r²SCAN+U run on CsPu3F10 in C2/m finished: mean Bader effective charge QB of Cs = 0.93 e, mean Bader effective charge QB of Pu = 2.36 e, mean Bader effective charge QB of F = -0.80 e
HSE06 run on ZrSeI in Pmmn finished: calculated energy gap including spin-orbit interaction = 0.00 eV
r²SCAN shifted to the HSE06 gap run on K₂PbMgO₄ in P2/m finished: refractive index at 30° from [001] at a wavelength of 589 nm = 1.91, real part of the refractive index for E ∥ b at 589 nm = 1.98, refractive index for 589 nm light polarised at an angle of 14° to the a-axis = 2.08
r2SCAN run on SrRuIrP2 in I-4m2 finished: shear modulus G = 46.6 GPa, Young's modulus of elasticity = 122 GPa, Poisson's ratio σ = 0.31, ρ_calc = 7.87 g cm⁻³, bulk modulus under hydrostatic loading = 93.9 GPa, universal anisotropy factor AU = 4.8